Calculated properties

1. Pb3SrO4 (lead strontium oxide) [Cmmm]: optB88-vdW formation energy per atom -1.8 eV/atom
2. RbCsZn2P2 [P-3m1]: HSE formation energy per atom -0.5 eV/atom